Computed values

Calculations on Ca2W2N5 [C2/m] with r2SCAN meta-GGA yield a net spin moment of 0.0 μ_B/atom.
With HSE06 hybrid DFT, we obtain for HfWO5 [C2/c] a net spin moment of 0.0 μ_B/atom.
Calculations on CdAsP [Pna2_1] with r2SCAN meta-GGA yield a net spin moment of 0.0 μ_B/atom.
With HSE06+D3, we obtain for Cu2BeGeTe4 [I-42m] a net spin moment of 0.0 μ_B/atom.
With optB86b-vdW, we obtain for chalcopyrite BeSnAs2 [I-42d] a net spin moment of 0.0 μ_B/atom.
With r2SCAN meta-GGA, we obtain for Nb3GaSi [Cmmm] a net spin moment of 0.0 μ_B/atom.
Calculations on Sc5Sb3 [Pnma] with r2SCAN+rVV10 (remark: the magnetic order is undecided) yield a net spin moment of 0.0 μ_B/atom.
With r2SCAN+D4, we obtain for Zr5As2Te4 [C2/m] (remark: the magnetic order is undecided) a net spin moment of 0.0 μ_B/atom.